DFT results

With one-shot HSE06 on r2SCAN+rVV10 orbitals and geometries, we obtain for a free-standing (11-20) film of 6 cation layers cut from α (corundum, R-3c) Al2O3 (indexed on a 4.8 × 4.8 × 13.0 Å cell, at -2% biaxial strain, bare) (remark: not checked against measurements) a surface energy (mean of both faces, relative to the equally strained crystal) of 2.08 J/m², an energy relative to the bulk α (corundum, R-3c) phase without strain of 402.1 meV per cation and an energy of the equally strained crystal that it was cut from relative to the bulk α (corundum, R-3c) phase without strain of 33.5 meV per cation.